- AlGeTe3 (R-3): r2SCAN+rVV10 shear modulus G 18 GPa, E 45 GPa
- ABW-type RbAlSiO4: r2SCAN+rVV10 shear modulus G 31 GPa, E 77 GPa
- MnFeGa (P4/mmm): r2SCAN shear modulus G 68 GPa, E 169 GPa
- Nd2Mn3Sb4S12 (P-1): r2SCAN shear modulus G 25 GPa, E 63 GPa